CoTi (Pm-3m) | rSCAN (remark: doubtful) | magnetization M 0.45 μB/atom
La2Ni2Ga3Al (Amm2), (010) in-plane biaxial strain of -1.5% | DFT-PBEsol | mean atomic volume 19.0 Å³ per atom